clean AlSb(110), neutral Te atom on Sb's site, 1.61 nm² cell / rev-vdW-DF2//r²SCAN+rVV10 (remark: r2SCAN+rVV10 missed its lab check; may include the trapping of the dopant's carrier; the reference's carrier lies at the surface, so it depends on that one's depth) / segregation energy from the sixth atomic layer to the top atomic layer (negative if favourable): -0.63 eV / segregation energy from the sixth atomic layer to the second atomic layer (negative if favourable): -0.10 eV / segregation energy from the sixth atomic layer to the third atomic layer (negative if favourable): -0.25 eV / segregation energy from the sixth atomic layer to the fourth atomic layer (negative if favourable): -0.19 eV
GaP(110) clean surface, neutral Cd atom on Ga's site, 1.25 nm² supercell / RPBE//r²SCAN+rVV10 (remark: r2SCAN+rVV10 missed its lab check) / segregation energy from the sixth atomic layer to the top atomic layer (negative if favourable): -0.47 eV / segregation energy from the sixth atomic layer to the second atomic layer (negative if favourable): -0.27 eV / segregation energy from the sixth atomic layer to the third atomic layer (negative if favourable): -0.04 eV / segregation energy from the sixth atomic layer to the fourth atomic layer (negative if favourable): -0.01 eV